Simulation summary

* Al10Ge2O19 in P1: DD-r2SCANH with spin-orbit coupling calculated E$_{gap}$ 6.6 eV
* CaGeO3 in C2/c: HSE06 hybrid DFT calculated E$_{gap}$ 5.1 eV